Calculations on C13H6S12 (No. 2) with r2SCAN+D3(BJ) yield a mean electron mass of 2.55 electron masses.

Calculations on ZnHgMg2S4 (No. 121) (+1.5% shear strain between [100] and [001]) with r2SCAN yield a mean electron mass of 0.22 electron masses.

With r2SCAN+D3(BJ), we obtain for C12H12N2Te2 (No. 2) (at 2 GPa) a mean electron mass of 0.88 electron masses.

Calculations on CsRbSn2O3 (R-3m) (+2.4% shear strain between [1-100] and [0001]) with r2SCAN yield a mean electron mass of 0.32 electron masses.

Calculations on NiLuLiGe (No. 216) with optB86b-vdW yield a mean electron mass of 0.53 electron masses.

With PBEsol, we obtain for Cu4KRbCs6P4 (No. 8) a mean electron mass of 0.39 electron masses.

Calculations on K2GeBr3Cl2I (No. 8) with HSE06 yield a mean electron mass of 0.54 electron masses.

Calculations on Al2GaP3 (No. 9) (-2% uniaxial strain along [100]) with PBEsol yield a mean electron mass of 0.33 electron masses.

Calculations on hafnium dioxide (HfO2) (No. 60) with LDA yield a mean electron mass of 0.95 electron masses.

With N12, we obtain for RhAuS2 (No. 194) a mean electron mass of 0.37 electron masses.

With PBEsol, we obtain for Ca2Nb2O7 (C2/m) (+2% biaxial strain in the (001) plane, other dimensions held) (remark: doubtful) a mean electron mass of 2.07 electron masses.

Calculations on Ga2F3 (No. 12) (at 4 GPa) with LDA yield a mean electron mass of 0.61 electron masses.